Calculated properties

formula & symmetry & method & elastic constant C46 [GPa] \\
\hline
Sc8Al2Sn & C2/m & r²SCAN & 20.8 \\